Computed values

low-density a-InGaZnO4 (ρ = 4.75 g/cm³), O atom (neighbours Ga at 1.83 Å (which has 4 O), Ga at 1.93 Å (5 O), Ga at 1.99 Å (5 O); 2.71 Å from the defect) at an O vacancy (charge +2; the missing O was bonded to 1 In and 2 Ga; nearest metals In at 2.0 Å, Ga at 2.7 Å, Ga at 3.0 Å, Ga at 3.2 Å and Ga at 3.7 Å) by r²SCAN (remark: not checked against measurements; a learned potential made the glass; includes a lasting rearrangement of the glass; without the cell's charged background, about 0.2 eV higher per unit of positive charge; with the core hole its sign may differ) -> initial-state ΔBE(O 1s) vs. the O mean in the defect-free film 0.02 eV, initial-state O 1s core-level binding energy shift relative to the same atom in the defect-free structure -0.54 eV
gaseous Co(C5Me5)(cod), from the crystal with space group P21/c, 4 formula units per primitive cell by rev-vdW-DF2 -> dipole moment 1.66 D, mean Co-C bond length 2.048 Å
InMe3 adsorbed on fluorinated monoclinic HfO2(-111), with 18.3 F per nm², molecular adsorption, coverage 0.76 nm⁻² by ωB97M-V//r2SCAN+rVV10 (remark: not checked against measurements; partly dissociated, with a bond stretched by over 18%; the surface is metastable, as it has a lower form; at best metastable, as a reacted form is lower in r2SCAN+rVV10; a bond of the surface opens) -> adsorbate binding energy Eb (more negative = stronger binding) -0.99 eV
gas-phase dissociative ionization e⁻ + C3H8 → nPr + H⁺ + 2 e⁻, parent molecule: propane by CCSD(T)//ωB97X-D3(BJ) -> thermodynamic threshold energy at 0 K 17.89 eV
wurtzite ZnO (P63mc), Sn on Zn's site, charge +2, no free-carrier scattering, 1e20 defects/cm³, averaged over directions by HSE06 (partly with r2SCAN force constants) + T-matrix and Boltzmann transport (remark: the same calculation in r2SCAN missed its lab check on dopants that give free carriers; the change in the bonds probably reaches beyond the atoms calculated) -> lattice thermal conductivity at room temperature with defect scattering from the mass difference only 45.2 W/m-K
hexagonal La2O3 (P-3m1, trigonal), hydrogen at an interstitial site, M_tot = 0 μ_B at q = +1, M_tot = 1 μ_B at q = 0 by r2SCAN + one-dimensional multiphonon theory with HSE06 coupling (remark: one charge is never the lowest (negative U); from an extrapolated curve; near or past the s-wave limit, so it only shows fast capture; such values missed their lab check badly, and real capture can be far faster) -> direct multiphonon electron capture cross-section at room temperature, charge state +1 7.2e-15 cm²
hexagonal ZnO (P63mc) with Nb substituting for 2.78% of the Zn atoms (1.2×10²¹ cm⁻³), periodic array of neutral dopants, at the undoped r2SCAN lattice, site symmetry m, no spin-orbit coupling by TASK on r2SCAN geometries (remark: not checked against measurements; another form is close in energy, and other methods may prefer it) -> dopant scattering strength for electrons 1.05 eV from the band edge at scattering vector 0.60 Å⁻¹, as rms matrix element times cell volume 35 eV Å³
bare (0001)-oriented β-Si3N4 surface, band of the C-H stretch of CH3 bonded to C (mixed with the C-H stretch of CH2 bonded to C and N; the 2nd highest in wavenumber of 3 such; one mode per cell) at the reacting site after the step Hf(NEtMe)4 → Hf(NEtMe)3* + NEtMe*, simulation cell of 1.5 nm² by r2SCAN+rVV10 (remark: not checked against measurements; the product may have lower forms) -> out-of-plane IR intensity per cell 8.2 km/mol
an isolated pair of neutral Ca and V atoms, lowest electronic state found, relative to the separate atoms by scalar-relativistic MP2 (remark: not checked against measurements; far from CCSD(T), as second order isn't enough) -> pair interaction energy at an interatomic distance of 1.4 Å 13.01 eV
wz-AlN:Zn,Zr with 8.33% Zn and 8.33% Zr as percentages of all cation sites, (0001) film, +3% epitaxial strain, one Al40Zn4Zr4N48 SQS supercell by r²SCAN (remark: the same calculation in HSE06 missed its lab check) -> calculated band gap Eg (counting any defect levels) 2.63 eV
O vacancy close to the o-HfO2(100)/a-SiO2 heterointerface, 0.7 Å into the orthorhombic HfO2 from interface 1, total charge +1, reaction: H in the O vacancy → the vacancy + H on a nearby anion by HISS (remark: one path at one site in one model; not checked against measurements) -> forward reaction barrier 3.26 eV, barrier height for the reverse reaction 0.44 eV, reaction energy ΔEr (EFS − EIS) 2.82 eV
WF6 adsorbate on a dried a-SiO2 slab with strained, exposed Si and 1.4 free OH groups/nm², molecular adsorption, coverage 0.69 nm⁻² by rev-vdW-DF2//r2SCAN+rVV10 (remark: the same calculation in r2SCAN+rVV10 missed its lab check; one small patch, and a learned potential made the glass; the surface is metastable, as it has a lower form; at best metastable, as a reacted form is lower in r2SCAN+rVV10) -> adsorbate binding energy Eb (more negative = stronger binding) -0.36 eV